{"formula": "B1 In1 P2", "sg": "R3m, #160", "case": "Zn(In), doped with 25% zinc", "xc": "PBE", "electronic density of states near the Fermi level (within about 0.4 eV) [states/eV per atom]": 0.140}
{"formula": "Ag5 Hg1 Sn2", "sg": "Pm, #6", "case": "As(Sn) (site 1 of 2), site fraction 1/8", "xc": "r2SCAN", "electronic density of states near the Fermi level (within about 0.4 eV) [states/eV per atom]": 0.260}
{"formula": "N3 Nb1 Ta2", "sg": "P-62c, #190", "case": "vanadium incorporated on the Ta sublattice (6-fold site), doped with 8.33% vanadium", "xc": "LDA", "electronic density of states near the Fermi level (within about 0.4 eV) [states/eV per atom]": 0.135}
{"formula": "Fe5 Mn1", "sg": "P-3m1, #164", "xc": "optB86b-vdW", "electronic density of states near the Fermi level (within about 0.4 eV) [states/eV per atom]": 1.145, "spin polarisation near the Fermi level [%]": 42.98, "largest local magnetic moment (spin contribution) [μ_B]": 2.113}
{"formula": "Hf2ZrCN2", "sg": "Imm2", "xc": "AM05", "electronic density of states near the Fermi level (within about 0.4 eV) [states/eV per atom]": 0.250}
{"formula": "C1 Si3", "sg": "P-4m2, #115", "case": "As(Si) (next to 4 Si), +1.2% (001) epitaxial strain, dopant fraction 1/24", "xc": "GFN1-xTB (tight binding)", "electronic density of states near the Fermi level (within about 0.4 eV) [states/eV per atom]": 0.129}
{"formula": "Sn5Si9", "sg": "Cm", "case": "Ga substituting for Si (site 4 of 9), 1 in 27", "xc": "PBE", "electronic density of states near the Fermi level (within about 0.4 eV) [states/eV per atom]": 0.095}
{"formula": "Li1 Mg1", "sg": "Amm2, #38", "case": "V(Mg) (q = 0), -1.5% biaxial strain in the (10-10) plane, 32-atom supercell", "xc": "PBE", "electronic density of states near the Fermi level (within about 0.4 eV) [states/eV per atom]": 0.450}